We ran PBEsol + Kubo-Greenwood on Ir<sub>30</sub>Ta<sub>45</sub>N<sub>25</sub> with an amorphous structure (melt-quenched, frozen ions) (remark: the same calculation in r2SCAN missed its lab check on glasses; a learned potential made the glass) and found that its residual resistivity is 225 μΩ cm.

When amorphous Ir24Ta36N40 (melt-quenched, atoms at rest) is calculated with PBEsol + Kubo-Greenwood (remark: the same calculation in r2SCAN missed its lab check on glasses; the true value may be far higher, owing to localization; its elements have begun to separate, so it may depend on the cell's size; a learned potential made the glass), the residual resistivity is 377 μΩ cm.